Computed values

According to GGA-PBEsol, Ra at the Rb position in Rb$_{2}$Cu$_{2}$ZrS$_{4}$ (rubidium copper zirconium sulfide) (P$\bar{1}$) (1 of 6 replaced) has a substitution energy E$_{sub}$ of -0.84 eV.
At the WC level, Mn at the Mo position in ZnMoO$_{4}$ (zinc molybdenum oxide) (P2/c) (1 of 4 replaced) (remark: doubtful: it includes the strain energy of another functional's geometry) shows a substitution energy E$_{sub}$ of 4.52 eV.